monoclinic MnF4 (manganese(IV) fluoride) (P21/c) / r²SCAN+U+rVV10 / hole density of states mass 24 m_e / effective density of valence states at 300 K 3e+21 per cm³ / distance to the next valence band of its spin 0.00 eV
PbHS (P21/c) / r²SCAN+rVV10 / hole density of states mass 1.5 m_e / effective density of valence states at 300 K 4.8e+19 per cm³ / distance to the next valence band 0.08 eV